GGA-PBEsol gives the band of the Si-N stretch of NH2 bonded to Si (3 modes per cell) at the reacting site before the step N-H* + Hf(NEtMe)4 → N-Hf(NEtMe)3* + HNEtMe on α-cristobalite SiO₂(101) slab bearing 4.9 NH₂ per square nanometer of surface (1.6 nm² surface cell) (remark: not checked against measurements; one of several forms of this termination) an infrared intensity I⊥ (per cell, field perpendicular to the surface plane) of 130 km/mol.